Ga2PAs (C2, #5) | PBE | bulk modulus 69 GPa
alpha-Sn (Fd-3m), (311) surface, 11.8 Å film, hydrogen-capped | PBE | electron affinity 4.46 eV
TaWMo2Se8 (Pmm2, #25), neutral Ta-on-Mo antisite defect (site 2 of 2), 24-atom cell, from the pure elements | PBE+D3(BJ) | defect formation energy -0.31 eV
Ti2N2ClBr (Pmm2) | PBE+D3(BJ) | theoretical band gap 0.59 eV
In4Y2ScAlN8 (P3m1, #156) | PBEsol | energy of formation -0.75 eV per atom
inverse perovskite Sc3InC | PET-OMat-S (machine-learned potential) | volume 18.9 Å³ per atom
indium(III) arsenide (InAs), neutral vacancy on the In sublattice, 32-atom cell, In-rich | PBEsol | defect formation energy 3.36 eV
HfZr3O8 (I-42m, #121), neutral vacancy on the Zr sublattice (site 1 of 2), 24-atom cell | PBE (remark: doubtful) | net spin moment of the cell 4 μB | largest spin moment on one atom 0.630 μB